First-principles data

| formula | system | method | highest harmonic vibrational frequency of the guest (sheet fixed) [1/cm] | ω$_{harm}$ of the guest (2nd highest mode, fixed sheet) [1/cm] | guest harmonic frequency ω (mode 3 in descending order, sheet held stationary) [1/cm] |
|---|---|---|---|---|---|
| one P atom on defective freestanding ML 1H-WS$_{2}$ (single S vacancy in the top plane) | landing position, incidence from above | r2SCAN+rVV10 | 344 | 342 | 334 |
| one Se atom on unsupported monolayer graphene containing a six-atom ring vacancy with substitutional O at its 6 edge sites | as landed | r2SCAN+rVV10 | 227 | 116 | 115 |